orthorhombic BaTiO<sub>3</sub>(100)/cubic CaF<sub>2</sub>(111) stack, lattice match 3 by r2SCAN+rVV10 => work of separation (WoS) 0.587 J m⁻², shortest distance across the interface 2.02 angstrom, interface dipole Δ 0.670 eV
P63/mmc Co(0001) on Fm-3m Th(111) by r2SCAN+rVV10 => work of separation (WoS) 3.61 J m⁻², shortest distance across the interface 2.63 angstrom, CPD 1.64 eV
R-3m Pt2Te3(0001) on Pm-3m BaMoO3(100) by r2SCAN+rVV10 => work of separation (WoS) 0.890 J m⁻², shortest distance across the interface 3.38 angstrom, CPD 3.04 eV
cubic RuSi(110)/cubic GaN(110) stack by r2SCAN+rVV10 => work of separation (WoS) 2.81 J m⁻², shortest distance across the interface 1.74 angstrom, interface dipole Δ 0.803 eV
Ni(001)/Ta-terminated tungsten carbide-type TaN(10−11) by r2SCAN+rVV10 => interfacial cleavage energy 4.72 J m⁻², work of adhesion (capped at twice the metal surface energy) 4.72 J m⁻², angle of contact 51.8 °, vertical distance across the interface 2.01 angstrom
Fm-3m Ni(111) on P63/mcm Ti5Si3(0001) by r2SCAN+rVV10 => work of separation (WoS) 4.46 J m⁻², shortest distance across the interface 2.20 angstrom, CPD 0.514 eV
cementite-type Cr<sub>3</sub>C(011)/ZrSi2-type HfGe<sub>2</sub>(010) stack by r2SCAN+rVV10 => work of separation (WoS) 4.05 J m⁻², shortest distance across the interface 2.20 angstrom, CPD 0.779 eV
Pnma GeSe(100) on I4122 CdAs2(110) by r2SCAN+rVV10 => work of separation (WoS) 0.743 J m⁻², shortest distance across the interface 2.66 angstrom, interface dipole Δ 0.571 eV
I4/mmm In(101) on Ccce AuSn4(001), fit 4 by r2SCAN+rVV10 => work of separation (WoS) 0.999 J m⁻², shortest distance across the interface 2.92 angstrom, CPD -0.309 eV
orthorhombic ScAlN<sub>2</sub>(100) [wurtzite (11-20)]/hexagonal WSe<sub>2</sub>(0001) stack by r2SCAN+rVV10 => work of separation (WoS) 0.506 J m⁻², shortest distance across the interface 3.08 angstrom, interface dipole Δ -0.558 eV
cubic SrMg(110)/monoclinic ZnWO<sub>4</sub>(110) stack by r2SCAN+rVV10 (remark: this method failed a lab check: work of separation) => work of separation (WoS) 2.11 J m⁻²
orthorhombic Si<sub>2</sub>N<sub>2</sub>O(110)/orthorhombic Mg<sub>2</sub>SiO<sub>4</sub>(010) stack by r2SCAN+rVV10 => work of separation (WoS) 2.85 J m⁻², shortest distance across the interface 1.64 angstrom, interface dipole Δ 1.47 eV
Nb(110)/SrO(001) by r2SCAN+rVV10 (remark: this method failed a lab check: a work of adhesion's change between two substrates) => interfacial cleavage energy 1.13 J m⁻², work of adhesion (capped at twice the metal surface energy) 1.13 J m⁻², angle of contact 123 °
Pa-3 FeS2(100) on P4/nmm SmSF(001) by r2SCAN+rVV10 => work of separation (WoS) 1.59 J m⁻², shortest distance across the interface 2.44 angstrom, interface dipole Δ 0.149 eV
orthorhombic SrSn(111)/tetragonal KN<sub>3</sub>(100) stack, lattice match 2 by r2SCAN+rVV10 (remark: this method failed a lab check: work of separation) => work of separation (WoS) 0.483 J m⁻²
Tl(0001) on Al2O3(01−12) (corundum structure) by r2SCAN+rVV10 (remark: this method failed a lab check: a work of adhesion's change between two substrates) => interfacial cleavage energy 0.520 J m⁻², work of adhesion (capped at twice the metal surface energy) 0.521 J m⁻², angle of contact 83.6 °
tetragonal Sn(100)/monoclinic Nb<sub>2</sub>Se<sub>3</sub>(10-1) stack, lattice match 2 by r2SCAN+rVV10 => work of separation (WoS) 0.511 J m⁻², shortest distance across the interface 2.98 angstrom, CPD -0.694 eV
delafossite PtCoO<sub>2</sub>(01-12)/tetragonal TiAlN<sub>2</sub>(110) [rock salt (100)] stack by r2SCAN+rVV10 => work of separation (WoS) 2.87 J m⁻², shortest distance across the interface 1.83 angstrom, CPD 2.62 eV
Fm-3m CeO2(111) on I41/a CaMoO4(112) by r2SCAN+rVV10 => work of separation (WoS) 1.28 J m⁻², shortest distance across the interface 1.90 angstrom, interface dipole Δ -0.840 eV
hexagonal Zr<sub>3</sub>Al<sub>3</sub>C<sub>5</sub>(0001)/hexagonal Mg(0001) stack by r2SCAN+rVV10 => work of separation (WoS) 1.84 J m⁻², shortest distance across the interface 2.81 angstrom, CPD -0.609 eV
monoclinic ZnAs<sub>2</sub>(100)/cubic SrTiO<sub>3</sub>(100) stack by r2SCAN+rVV10 => work of separation (WoS) 0.667 J m⁻², shortest distance across the interface 2.02 angstrom, interface dipole Δ 0.324 eV
L12 ThRh<sub>3</sub>(100)/hexagonal Ru(10-10) stack by r2SCAN+rVV10 => work of separation (WoS) 5.32 J m⁻², shortest distance across the interface 2.59 angstrom, CPD -0.0616 eV
monoclinic Ta<sub>2</sub>Se<sub>3</sub>(10-1)/rhombohedral NaInSe<sub>2</sub>(11-20) stack by r2SCAN+rVV10 (remark: this method failed a lab check: work of separation) => work of separation (WoS) 0.431 J m⁻²
tetragonal TaO<sub>2</sub>(100)/TaN(10-10) [P-62m] stack by r2SCAN+rVV10 => work of separation (WoS) 4.42 J m⁻², shortest distance across the interface 2.14 angstrom, CPD -0.557 eV
orthorhombic Sb<sub>2</sub>S<sub>3</sub>(100)/orthorhombic ZrGeTe<sub>4</sub>(010) stack by r2SCAN+rVV10 => work of separation (WoS) 0.370 J m⁻², shortest distance across the interface 3.51 angstrom, interface dipole Δ 0.189 eV
bcc Na(100)/tetragonal Ta<sub>2</sub>Se(001) stack by r2SCAN+rVV10 => work of separation (WoS) 0.502 J m⁻², shortest distance across the interface 3.02 angstrom, CPD -1.04 eV
hexagonal MoC(10-11)/cubic TiN(100) stack by r2SCAN+rVV10 => work of separation (WoS) 2.44 J m⁻², shortest distance across the interface 2.17 angstrom, CPD 1.15 eV
Amm2 BaTiO3(010) on F-43m TiNiSn(110) by r2SCAN+rVV10 => work of separation (WoS) 2.23 J m⁻², shortest distance across the interface 1.83 angstrom, interface dipole Δ -1.38 eV
cubic GaP(110)/rhombohedral Bi<sub>2</sub>Te<sub>3</sub>(0001) stack, lattice match 2 by r2SCAN+rVV10 => work of separation (WoS) 0.287 J m⁻², shortest distance across the interface 3.22 angstrom, interface dipole Δ 0.306 eV
delafossite PtCoO<sub>2</sub>(01-12)/fcc Cu(111) stack, lattice match 3 by r2SCAN+rVV10 => work of separation (WoS) 2.28 J m⁻², shortest distance across the interface 1.97 angstrom, CPD 0.235 eV
I4/mmm CaO2(001) on Pca21 ZrO2(100) by r2SCAN+rVV10 => work of separation (WoS) 0.853 J m⁻², shortest distance across the interface 2.16 angstrom, interface dipole Δ -1.35 eV
orthorhombic InBr(010)/cubic InP(110) stack by r2SCAN+rVV10 => work of separation (WoS) 0.426 J m⁻², shortest distance across the interface 2.62 angstrom, interface dipole Δ -0.709 eV